gaseous ZnMeI, name: iodo(methyl)zinc / G0W0@ωB97X-D3(BJ)//ωB97X-D3(BJ) (remark: not checked against measurements) / binding energy of occupied level 8 (counted from the highest, with levels of like energy grouped): 22.1 eV
gaseous Bi(SH)3, name: tris(sulfanyl)bismuth / G0W0@ωB97X-D3(BJ)//ωB97X-D3(BJ) (remark: not checked against measurements) / binding energy of occupied level 8 (counted from the highest, with levels of like energy grouped): 14.1 eV / binding energy of occupied level 9 (counted from the highest, with levels of like energy grouped): 18.3 eV / binding energy of occupied level 10 (counted from the highest, with levels of like energy grouped): 22.1 eV / binding energy of occupied level 11 (counted from the highest, with levels of like energy grouped): 23.3 eV
gaseous Mg(EtCp)(NH2), name: amido(ethylcyclopentadienyl)magnesium / G0W0@ωB97X-D3(BJ)//ωB97X-D3(BJ) (remark: not checked against measurements) / binding energy of occupied level 8 (counted from the highest, with levels of like energy grouped): 13.6 eV / binding energy of occupied level 9 (counted from the highest, with levels of like energy grouped): 13.8 eV / binding energy of occupied level 10 (counted from the highest, with levels of like energy grouped): 14.7 eV / binding energy of occupied level 11 (counted from the highest, with levels of like energy grouped): 14.8 eV / binding energy of occupied level 12 (counted from the highest, with levels of like energy grouped): 15.5 eV / binding energy of occupied level 13 (counted from the highest, with levels of like energy grouped): 16.8 eV
gaseous Sn(nBu)Cl3, name: butyltrichlorotin / G0W0@ωB97X-D3(BJ)//ωB97X-D3(BJ) (remark: not checked against measurements) / binding energy of occupied level 8 (counted from the highest, with levels of like energy grouped): 13.5 eV / binding energy of occupied level 9 (counted from the highest, with levels of like energy grouped): 13.8 eV / binding energy of occupied level 10 (counted from the highest, with levels of like energy grouped): 14.7 eV / binding energy of occupied level 11 (counted from the highest, with levels of like energy grouped): 15.5 eV / binding energy of occupied level 12 (counted from the highest, with levels of like energy grouped): 16.4 eV / binding energy of occupied level 13 (counted from the highest, with levels of like energy grouped): 17.0 eV
gaseous Zn(vinyl)2, name: divinylzinc / G0W0@ωB97X-D3(BJ)//ωB97X-D3(BJ) (remark: not checked against measurements) / binding energy of occupied level 8 (counted from the highest, with levels of like energy grouped): 16.6 eV / binding energy of occupied level 9 (counted from the highest, with levels of like energy grouped): 16.9 eV / binding energy of occupied level 10 (counted from the highest, with levels of like energy grouped): 16.9 eV / binding energy of occupied level 11 (counted from the highest, with levels of like energy grouped): 18.6 eV / binding energy of occupied level 12 (counted from the highest, with levels of like energy grouped): 18.9 eV / binding energy of occupied level 13 (counted from the highest, with levels of like energy grouped): 23.9 eV
gaseous Ga(CH2SiMe3)Cl2, name: dichloro(trimethylsilylmethyl)gallium / G0W0@ωB97X-D3(BJ)//ωB97X-D3(BJ) (remark: not checked against measurements) / binding energy of occupied level 8 (counted from the highest, with levels of like energy grouped): 13.9 eV / binding energy of occupied level 9 (counted from the highest, with levels of like energy grouped): 14.2 eV / binding energy of occupied level 10 (counted from the highest, with levels of like energy grouped): 14.6 eV / binding energy of occupied level 11 (counted from the highest, with levels of like energy grouped): 14.9 eV / binding energy of occupied level 12 (counted from the highest, with levels of like energy grouped): 15.5 eV / binding energy of occupied level 13 (counted from the highest, with levels of like energy grouped): 16.0 eV
gaseous Zn(O2CH)2, name: bis(formato)zinc / G0W0@ωB97X-D3(BJ)//ωB97X-D3(BJ) (remark: not checked against measurements) / binding energy of occupied level 8 (counted from the highest, with levels of like energy grouped): 17.4 eV / binding energy of occupied level 9 (counted from the highest, with levels of like energy grouped): 18.0 eV / binding energy of occupied level 10 (counted from the highest, with levels of like energy grouped): 18.1 eV / binding energy of occupied level 11 (counted from the highest, with levels of like energy grouped): 18.4 eV / binding energy of occupied level 12 (counted from the highest, with levels of like energy grouped): 18.5 eV / binding energy of occupied level 13 (counted from the highest, with levels of like energy grouped): 20.9 eV
gaseous SbF2Br, name: bromodifluoroantimony / G0W0@ωB97X-D3(BJ)//ωB97X-D3(BJ) (remark: not checked against measurements) / binding energy of occupied level 8 (counted from the highest, with levels of like energy grouped): 16.3 eV / binding energy of occupied level 9 (counted from the highest, with levels of like energy grouped): 19.5 eV / binding energy of occupied level 10 (counted from the highest, with levels of like energy grouped): 24.8 eV / binding energy of occupied level 11 (counted from the highest, with levels of like energy grouped): 36.2 eV
gaseous Al(NMe2)3, name: tris(dimethylamido)aluminium / G0W0@ωB97X-D3(BJ)//ωB97X-D3(BJ) (remark: not checked against measurements) / binding energy of occupied level 8 (counted from the highest, with levels of like energy grouped): 15.7 eV / binding energy of occupied level 9 (counted from the highest, with levels of like energy grouped): 16.5 eV / binding energy of occupied level 10 (counted from the highest, with levels of like energy grouped): 20.0 eV / binding energy of occupied level 11 (counted from the highest, with levels of like energy grouped): 22.6 eV / binding energy of occupied level 12 (counted from the highest, with levels of like energy grouped): 27.1 eV
gaseous GeMe3(SiH3), name: trimethyl(silyl)germane / G0W0@ωB97X-D3(BJ)//ωB97X-D3(BJ) (remark: not checked against measurements) / binding energy of occupied level 8 (counted from the highest, with levels of like energy grouped): 22.0 eV / binding energy of occupied level 9 (counted from the highest, with levels of like energy grouped): 22.9 eV
gaseous TeCl(SMe), name: chloro(methanethiolato)tellurium / G0W0@ωB97X-D3(BJ)//ωB97X-D3(BJ) (remark: not checked against measurements) / binding energy of occupied level 8 (counted from the highest, with levels of like energy grouped): 15.4 eV / binding energy of occupied level 9 (counted from the highest, with levels of like energy grouped): 18.7 eV / binding energy of occupied level 10 (counted from the highest, with levels of like energy grouped): 21.6 eV / binding energy of occupied level 11 (counted from the highest, with levels of like energy grouped): 24.6 eV / binding energy of occupied level 12 (counted from the highest, with levels of like energy grouped): 25.1 eV